Computed values

r²SCAN run on trigonal NbWSe2Te2 (P3m1) (remark: doubtful: the average over energy may be far from the value at the Fermi level itself, and can even change the other way) finished: density of states within about 0.4 eV of the Fermi energy = 0.443 states/eV per atom
r²SCAN run on trigonal ordered W0.5Mo0.5Co4Al (P3m1) finished: density of states within about 0.4 eV of the Fermi energy = 0.957 states/eV per atom, spin polarization near the Fermi level = -42.28 %, highest spin magnetic moment among all atomic sites = 1.779 μB
r²SCAN run on orthorhombic Al2In2NPAs2 (Pmm2) finished: density of states within about 0.4 eV of the Fermi energy = 0.046 states/eV per atom
HSE run on rhombohedral ordered Mo0.5W0.5Ir3Ge4 (R3) finished: density of states within about 0.4 eV of the Fermi energy = 0.323 states/eV per atom